| Crystal | System | Functional | Remark | Chemisorption energy of C for μ_C = E(CH₄) − 2 E(H₂) (gas-phase references, negative if exothermic) [eV] |
|---|---|---|---|---|
| C(ads) on the Ti (0001) facet | C coverage 1.9 atoms/nm², lowest-energy site | r2SCAN+rVV10 on rescaled rev-vdW-DF2 geometries | the same calculation in rev-vdW-DF2 missed its lab check on pure metals; magnetic, but relaxed without spin | 0.33 |